Calculated properties

A substitutional vanadium impurity at the Mg site in ordered Mg<sub>0.5</sub>Zn<sub>0.5</sub>Se (space group P-4m2) (an ordered alloy) was studied in HSE06, where its distance from the V atom to its nearest neighbour, Se (charge +1) equals 2.43 Å, its displacement of the V atom from the lattice site (charge +1) equals 0.01 Å, its distance from the V atom to its nearest neighbour, Se (charge 0) equals 2.53 Å and its displacement of the V atom from the lattice site (charge 0) equals 0.13 Å.